According to r2SCAN, Sn2InAuBa (I4mm) has a main component Vzz of the EFG tensor at Ba of 3.22 ×10²¹ V/m², an EFG asymmetry (Ba) of 0.00, an absolute value of eQV_zz/h at the barium nucleus of 18.4 MHz, a highest Ba NQR frequency of 9.19 MHz, a main component Vzz of the EFG tensor at In of -8.93 ×10²¹ V/m² and an EFG asymmetry (In) of 0.00.